Computed values

* CoNi₂InSb (space group P6̄m2), +1.5% strain along [11̄00], no Poisson relaxation: r2SCAN meta-GGA mean density of states in a window of roughly ±0.2 eV centred on E_F 0.862 states/eV per atom, energy relative to the unstrained structure 2.303 meV atom⁻¹, stress along the uniaxial loading direction (positive for tension) 3.296 GPa